{"compound": "tetragonal WFeIr6", "space_group": "P4/mmm, #123", "system": "silver replacing iridium (site 2 of 2), sublattice concentration 1/24", "method": "DFT (r2SCAN)", "energy of substitution [eV]": 1.75}
{"compound": "cubic RuNi7", "space_group": "Fm-3m, #225", "system": "copper replacing ruthenium, sublattice concentration 1/4", "method": "DFT-PBEsol", "energy of substitution [eV]": -0.81}
{"compound": "monoclinic CuCdAlTe3", "space_group": "Cm, #8", "system": "lead replacing copper, sublattice concentration 1/6", "method": "hybrid DFT (HSE06)", "remark": "doubtful: it includes the strain energy of another functional's geometry", "energy of substitution [eV]": 2.02}
{"compound": "trigonal ordered Sn0.5Ge0.5Se", "space_group": "P3m1, #156", "system": "bismuth replacing germanium (site 2 of 3), sublattice concentration 1/9", "method": "hybrid DFT (HSE06)", "remark": "doubtful: it includes the strain energy of another functional's geometry", "energy of substitution [eV]": 0.37}